First-principles data

YAuAl in Pnma, at the r2SCAN equilibrium geometry, lattice constants ordered b < a < c; PBEsol + Boltzmann transport with a constant mean free path (remark: the same calculation in r2SCAN missed its lab check; so anisotropic that a polycrystal's value can lie far from the mean); 1/(e·abs(mean RH)) at 295 K: 4.17 ×10²² cm⁻³; 295 K Hall mobility per nm of MFP: 0.822 cm²/Vs